{"formula": "F2(ads) on a-SiO2, OH site density 4.1 /nm²", "case": "not dissociated, surface concentration 0.69E14 cm-2", "xc": "RPBE-D3//r2SCAN+rVV10", "remark": "the same calculation in r2SCAN+rVV10 missed its lab check; one small patch, and a learned potential made the glass; the surface is metastable, as it has a lower form; at best metastable, as a reacted form is lower in r2SCAN+rVV10", "E_ads (negative for stable adsorption) [eV]": -0.25}